{"compound": "2H-WSe2", "system": "biaxially strained by -4.5% in the (0001) plane, cell otherwise fixed", "method": "GFN1-xTB (tight binding)", "E(ε) − E(0) [meV atom⁻¹]": 53.81, "avg. in-plane stress (+ = tension) [GPa]": -11.25}
{"compound": "Sn7Si9", "space_group": "R3m", "system": "under biaxial strain of -4.5% in the (0001) plane", "method": "DFT-PBEsol", "E(ε) − E(0) [meV atom⁻¹]": 41.98, "avg. in-plane stress (+ = tension) [GPa]": -5.875}
{"compound": "hexagonal GaS", "system": "under biaxial strain of +1.5% in the (0001) plane", "method": "PET-OMAD-S+D3(BJ) (machine-learned potential)", "E(ε) − E(0) [meV atom⁻¹]": 4.134, "avg. in-plane stress (+ = tension) [GPa]": 2.104}
{"compound": "Cd5SeTe4", "space_group": "R3m", "system": "under biaxial strain of +1.6% in the (0001) plane", "method": "bond-order (force field)", "E(ε) − E(0) [meV atom⁻¹]": 3.824, "avg. in-plane stress (+ = tension) [GPa]": 1.155}
{"compound": "Pb3Ti2SnO9", "space_group": "P4mm", "system": "under biaxial strain of -1% in the (100) plane", "method": "DFT-PBEsol", "E(ε) − E(0) [meV atom⁻¹]": 1.814, "avg. in-plane stress (+ = tension) [GPa]": -2.026}
{"compound": "GaAlSb2", "space_group": "R3m", "system": "-1.5% uniaxial strain along [11-20]", "method": "PET-OMat-S (machine-learned potential)", "E(ε) − E(0) [meV atom⁻¹]": 1.756, "uniaxial normal stress (compression negative) [GPa]": -1.220}
{"compound": "Y4CdAs4S", "space_group": "R3m", "system": "-1% uniaxial strain along [0001]", "method": "PET-OMat-S (machine-learned potential)", "E(ε) − E(0) [meV atom⁻¹]": 0.335, "uniaxial normal stress (compression negative) [GPa]": -0.318}
{"compound": "Tl2ClI", "system": "sheet, +6% biaxial strain in its plane", "method": "PET-OMAD-S (machine-learned potential)", "E(ε) − E(0) [meV atom⁻¹]": 31.75, "mean normal membrane stress (tension positive) [N/m]": 1.279}
{"compound": "Re3B", "space_group": "Cmcm", "system": "+2% uniaxial strain parallel to [010]", "method": "PET-OMat-S (machine-learned potential)", "E(ε) − E(0) [meV atom⁻¹]": 4.602, "uniaxial normal stress (compression negative) [GPa]": 5.922}
{"compound": "InGaAl2O6", "space_group": "Cm", "system": "-1% uniaxial strain parallel to [100]", "method": "MACE-MPA-0 (machine-learned potential)", "E(ε) − E(0) [meV atom⁻¹]": 0.532, "uniaxial normal stress (compression negative) [GPa]": -1.514}
{"compound": "γ-Si3N4", "space_group": "Fd-3m", "system": "+1.6% biaxial strain in the (001) plane", "method": "DFT-PBEsol", "remark": "doubtful", "E(ε) − E(0) [meV atom⁻¹]": 7.439}
{"compound": "HfPtSi", "space_group": "Pnma", "system": "under biaxial strain of +2% in the (001) plane", "method": "DFT-PBEsol", "E(ε) − E(0) [meV atom⁻¹]": 13.81, "avg. in-plane stress (+ = tension) [GPa]": 6.838}
{"compound": "cubic perovskite NaTaO3", "system": "sheared by +3% between the [110] and [001] axes", "method": "PET-OMAD-S (machine-learned potential)", "E(ε) − E(0) [meV atom⁻¹]": 2.541, "shearing stress (τ) [GPa]": 2.226}
{"compound": "TaNbB2", "space_group": "Amm2", "system": "sheared by +1.5% between the [001] and [100] axes", "method": "PET-OMAD-S (machine-learned potential)", "E(ε) − E(0) [meV atom⁻¹]": 1.359, "shearing stress (τ) [GPa]": 2.582}
{"compound": "Cu2GaAlO4", "space_group": "P-3m1", "system": "+1% uniaxial strain parallel to [0001]", "method": "PET-MAD-S 1.6+D3(BJ) (machine-learned potential)", "E(ε) − E(0) [meV atom⁻¹]": 1.606, "uniaxial normal stress (compression negative) [GPa]": 5.037}
{"compound": "Na2Ni2CS", "space_group": "P4mm", "system": "biaxially strained by +2% in the (001) plane, cell otherwise fixed", "method": "PET-MAD-S 1.6 (machine-learned potential)", "remark": "doubtful: a control may not isolate what it is meant to, or may not be quite as described", "E(ε) − E(0) [meV atom⁻¹]": 5.657, "avg. in-plane stress (+ = tension) [GPa]": 2.356}
{"compound": "Ba2TiSnO6", "space_group": "P4/mmm", "system": "under biaxial strain of +2% in the (110) plane", "method": "rigid-ion Morse (force field)", "E(ε) − E(0) [meV atom⁻¹]": 7.743, "avg. in-plane stress (+ = tension) [GPa]": 4.476}
{"compound": "Sn2GeSi5", "space_group": "Cm", "system": "+1% uniaxial strain parallel to [100]", "method": "DFT-PBE", "E(ε) − E(0) [meV atom⁻¹]": 0.821, "uniaxial normal stress (compression negative) [GPa]": 1.043}
{"compound": "TiCrAlC", "space_group": "P-3m1", "system": "biaxially strained by +2% in the (0001) plane, cell otherwise fixed", "method": "PET-MAD-S 1.6 (machine-learned potential)", "E(ε) − E(0) [meV atom⁻¹]": 8.548, "avg. in-plane stress (+ = tension) [GPa]": 5.419}
{"compound": "CdHgTe2", "space_group": "P3m1", "system": "sheared by +3.6% between the [11-20] and [1-100] axes", "method": "PET-MAD-S 1.6 (machine-learned potential)", "E(ε) − E(0) [meV atom⁻¹]": 1.803, "shearing stress (τ) [GPa]": 0.430}
{"compound": "Si7Ge3Sn4", "space_group": "Imm2", "system": "+1.5% uniaxial strain along [010]", "method": "GFN1-xTB (tight binding)", "E(ε) − E(0) [meV atom⁻¹]": 1.300, "uniaxial normal stress (compression negative) [GPa]": 1.038}
{"compound": "SiO2", "space_group": "Ima2", "system": "biaxially strained by +1.5% in the (001) plane, cell otherwise fixed", "method": "DFT-PBEsol", "E(ε) − E(0) [meV atom⁻¹]": 2.769, "avg. in-plane stress (+ = tension) [GPa]": 1.863}
{"compound": "Li16Nb2N8O", "space_group": "R-3", "system": "under biaxial strain of -0.8% in the (0001) plane", "method": "DFT-PBE", "E(ε) − E(0) [meV atom⁻¹]": 0.717, "avg. in-plane stress (+ = tension) [GPa]": -1.246}
{"compound": "SrCa3Hg2Sn2", "space_group": "P-4m2", "system": "-1.5% uniaxial strain parallel to [001]", "method": "PET-MAD-S 1.6 (machine-learned potential)", "E(ε) − E(0) [meV atom⁻¹]": 1.711, "uniaxial normal stress (compression negative) [GPa]": -1.256}